## LaBiO3 (space group R3c)
r2SCAN+rVV10 results
magnetization M: 0.00 μ_B/atom

## Mn5Co6Si (space group Immm)
DFT-r2SCAN results
magnetization M: 1.75 μ_B/atom

## BiTiO3Br (space group Pnma)
DFT-HSE06 results
magnetization M: 0.00 μ_B/atom

## La3Mg7Ga4 (space group C2/m)
DFT-r2SCAN results
magnetization M: 0.00 μ_B/atom

## Hg3Zn2Se4S (space group Imm2)
r2SCAN+rVV10 results
magnetization M: 0.00 μ_B/atom

## ZrGeTe4 (space group Cmc21)
rev-vdW-DF2 results
magnetization M: 0.00 μ_B/atom

## Ce3Pt4 (space group R-3)
DFT-r2SCAN results
remark: the magnetic order is undecided
magnetization M: 0.41 μ_B/atom

## Ag4Bi2O5 (space group Pnna)
r2SCAN+rVV10 results
magnetization M: 0.00 μ_B/atom

## TlCaI3 (space group Cmcm)
DFT-r2SCAN results
magnetization M: 0.00 μ_B/atom

## NaAg7Cd16Al8S32 (space group I-42m)
r2SCANh results
magnetization M: 0.00 μ_B/atom

## Hg4Te3S (space group P-4m2)
DFT-r2SCAN results
magnetization M: 0.00 μ_B/atom

## HfTeSe4 (space group P2/m)
optB86b-vdW results
magnetization M: 0.00 μ_B/atom